DFT results

## TiTa2Mo5 [I4/mmm, tetragonal], [110] axis strained uniaxially by -0.8%
LDA results
electronic DOS in a window of about ±0.2 eV centered on the Fermi energy: 0.765 states/eV per atom

## HfMn4Zn [F-43m, cubic]
LDA results
electronic DOS in a window of about ±0.2 eV centered on the Fermi energy: 1.186 states/eV per atom

## VS [Pnma], -0.8% biaxial strain in the (010) plane
MGGAC results
electronic DOS in a window of about ±0.2 eV centered on the Fermi energy: 0.841 states/eV per atom

## Sr4Ga3Si [Pmm2, orthorhombic]
r²SCAN results
electronic DOS in a window of about ±0.2 eV centered on the Fermi energy: 0.674 states/eV per atom

## CuSi2 [Fm-3m, cubic]
PBEsol results
electronic DOS in a window of about ±0.2 eV centered on the Fermi energy: 0.370 states/eV per atom
average vF: 10.67 10⁵ m/s
c11: 134.1 GPa
c12: 106.8 GPa
c44: -14.67 GPa

## SnS3 [P4/nmm, tetragonal]
r²SCAN results
electronic DOS in a window of about ±0.2 eV centered on the Fermi energy: 0.271 states/eV per atom
Voigt–Reuss–Hill shear modulus: 17.26 GPa
polycrystalline Young's modulus (Hill): 45.58 GPa
c11: 151.8 GPa
c12: 74.55 GPa
c13: 9.41 GPa

## Ca2NbO4 [I4/mmm, tetragonal], at the lattice parameters of Sr2NbO4
PBEsol results
electronic DOS in a window of about ±0.2 eV centered on the Fermi energy: 0.453 states/eV per atom

## HfSc2Zn3 [P4/mmm, tetragonal]
HSEsol results
electronic DOS in a window of about ±0.2 eV centered on the Fermi energy: 0.517 states/eV per atom

## TaVPd [P4mm, tetragonal], P = 4.5 GPa
PBEsol results
electronic DOS in a window of about ±0.2 eV centered on the Fermi energy: 0.881 states/eV per atom

## V2RuNi2Si4 [P3m1]
SCAN+rVV10 results
electronic DOS in a window of about ±0.2 eV centered on the Fermi energy: 0.553 states/eV per atom
spin polarization near the Fermi level: 19.69 %
largest atomic spin magnetic moment: 1.022 μ_B

## Hf2ZrO [Cc, monoclinic], (001)-plane biaxial strain: +1%
HISS results
electronic DOS in a window of about ±0.2 eV centered on the Fermi energy: 0.203 states/eV per atom
strain energy Es: 3.457 meV/atom
average in-plane normal stress (+ tensile, − compressive): 3.133 GPa

## YHg2Al2 [I4/mmm, tetragonal]
GAM results
electronic DOS in a window of about ±0.2 eV centered on the Fermi energy: 0.357 states/eV per atom

## TiMnPtIn [F-43m, cubic]
rSCAN results
remark: doubtful
electronic DOS in a window of about ±0.2 eV centered on the Fermi energy: 1.155 states/eV per atom
average vF: 2.699 10⁵ m/s
spin polarization near the Fermi level: -58.27 %
largest atomic spin magnetic moment: 3.500 μ_B

## BaYGe2 [Cmcm, orthorhombic]
WC results
electronic DOS in a window of about ±0.2 eV centered on the Fermi energy: 0.714 states/eV per atom

## ScInPo2 [P-3m1, trigonal]
LDA results
electronic DOS in a window of about ±0.2 eV centered on the Fermi energy: 0.173 states/eV per atom
average vF: 4.657 10⁵ m/s

## Si7C [Pm, monoclinic], P = 5 GPa
r²SCAN results
electronic DOS in a window of about ±0.2 eV centered on the Fermi energy: 0.058 states/eV per atom

## MnAgGa2 [P4/mmm, tetragonal]
PBEsol+SOC results
electronic DOS in a window of about ±0.2 eV centered on the Fermi energy: 0.423 states/eV per atom
largest atomic spin magnetic moment: 2.179 μ_B
maximum on-site orbital magnetic moment (absolute value): 0.013 μ_B

## SrAu2Al2 [P4/nmm, tetragonal]
PBEsol results
electronic DOS in a window of about ±0.2 eV centered on the Fermi energy: 0.436 states/eV per atom

## TiNi3 [Pmmn]
r2SCAN-L results
electronic DOS in a window of about ±0.2 eV centered on the Fermi energy: 0.516 states/eV per atom

## Ta7W [C2/m], +6.75% shear strain between [010] and [001]
SG4 results
electronic DOS in a window of about ±0.2 eV centered on the Fermi energy: 1.153 states/eV per atom

## MnPd3 [P6_3/mmc, hexagonal]
r2SCAN+rVV10 results
electronic DOS in a window of about ±0.2 eV centered on the Fermi energy: 0.736 states/eV per atom
largest atomic spin magnetic moment: 4.267 μ_B
experiment: MnPd3 (tetragonal, I4/mmm): ordered moment 4.1 μB (for Mn, 77 K)

## Nb3Mo3SnGe [R3, rhombohedral]
r²SCAN results
electronic DOS in a window of about ±0.2 eV centered on the Fermi energy: 0.381 states/eV per atom
Voigt–Reuss–Hill shear modulus: 107.0 GPa
polycrystalline Young's modulus (Hill): 274.1 GPa
c11: 347.8 GPa
c12: 135.1 GPa
c13: 146.6 GPa

## WCo3 [P-6m2, hexagonal]
r²SCAN results
electronic DOS in a window of about ±0.2 eV centered on the Fermi energy: 0.940 states/eV per atom
average vF: 3.092 10⁵ m/s
spin polarization near the Fermi level: -50.75 %
largest atomic spin magnetic moment: 1.964 μ_B

## NiRhPdGa [F-43m], +1% biaxial strain in the (001) plane
PBEsol results
electronic DOS in a window of about ±0.2 eV centered on the Fermi energy: 1.144 states/eV per atom
average vF: 1.700 10⁵ m/s
spin polarization near the Fermi level: -61.85 %
largest atomic spin magnetic moment: 0.547 μ_B
MAE per atom (> 0 for easy axis): -0.008 meV/atom
K_MCA (> 0 for an easy axis): -0.102 MJ/m³

## Ni5Pd [P4/mmm, tetragonal], ISPIN = 1
MS-B86bl results
electronic DOS in a window of about ±0.2 eV centered on the Fermi energy: 2.293 states/eV per atom

## HgZn3S3Te [R3m, rhombohedral], at the lattice parameters of PbZn3S3Te
PBEsol results
electronic DOS in a window of about ±0.2 eV centered on the Fermi energy: 0.270 states/eV per atom

## ZnTiPt6 [P4/mmm, tetragonal]
r²SCAN results
electronic DOS in a window of about ±0.2 eV centered on the Fermi energy: 0.636 states/eV per atom

## LaYSbBi [R3m, rhombohedral]
PBEsol results
electronic DOS in a window of about ±0.2 eV centered on the Fermi energy: 0.164 states/eV per atom
average vF: 6.055 10⁵ m/s
Voigt–Reuss–Hill shear modulus: 31.49 GPa
polycrystalline Young's modulus (Hill): 80.13 GPa
c11: 99.12 GPa
c12: 30.88 GPa

## Ag2InBi2 [P21/m]
PBEsol results
remark: doubtful
electronic DOS in a window of about ±0.2 eV centered on the Fermi energy: 0.440 states/eV per atom

## TiRu3CN3 [P3m1]
rSCAN results
electronic DOS in a window of about ±0.2 eV centered on the Fermi energy: 0.758 states/eV per atom

## Bi2Sb2Se3Te3 [Pm, monoclinic]
HSE06 results
electronic DOS in a window of about ±0.2 eV centered on the Fermi energy: 0.086 states/eV per atom

## AsCu3 [Pm-3m]
WC results
electronic DOS in a window of about ±0.2 eV centered on the Fermi energy: 0.285 states/eV per atom